First-principles data

- In4Ga4SSe7 in Pm, +2.4% uniaxial strain along [010], other dimensions held: HSE06@PBE calculated band-gap energy 0.99 eV
- rock-salt strontium sulphide, +3.6% (110) biaxial strain, out-of-plane dimension fixed: PET-MAD-S 1.6 (machine-learned potential) energy difference ΔE with respect to the unstrained lattice 26.34 meV per atom, mean in-plane normal stress in the tension-positive convention 3.957 GPa
- HfCoSi in F-43m: SevenNet-l3i5 (machine-learned potential) (remark: without LO-TO splitting) highest Γ-point phonon frequency 287 cm^-1
- MgMnTe2 in P-3m1: PET-OMat-S (machine-learned potential) (remark: not the ground state) bulk modulus K 47 GPa
- manganese phosphorus trisulfide, 2D slab, isotropic in-plane strain of -1.5%: GGA-PBE WF 5.16 eV
- Li2TaNbO6 in R3, -0.75% biaxial strain in the (0001) plane: WC calculated band-gap energy 3.39 eV
- Cs2LiInI6 in P4/mmm, at the lattice parameters of Cs2LiGaI6: GGA-PBEsol average nearest-neighbor distance ⟨dNN⟩ 3.053 Å, mean distance between the indium site and the 6 closest atoms 2.854 Å
- In2AlGaO6 in R3, -2% biaxial strain in the (0001) plane: GGA-PBEsol calculated band-gap energy 2.06 eV